DFT results

Crystal & Case & Theory & Result \\
\hline
rutile RuO$_2$ & biaxial ε$_∥$ = +2%, (001) plane & MACE-MPA-0 (machine-learned potential) & energy relative to the unstrained cell 5.962 meV/atom; mean in-plane stress, positive in tension 4.313 GPa \\
CsCl-type SrCd & +1.12% [001]/[110] shear strain & SevenNet-0 (machine-learned potential) & energy relative to the unstrained cell 0.150 meV/atom; shear stress 0.126 GPa \\